crystal  symmetry  system  theory  remark  d$_{NN}$(As–Se) at q = 0 [Å]  d$_{NN}$(As–Se) at q = -1 [Å]  d$_{NN}$(As–Ge) at q = -2 [Å]
cristobalite-like germanium(IV) selenide  I-42d  As interstitial defect  DD-RSH-CAM  this charge state isn't settled  2.37  2.40  2.43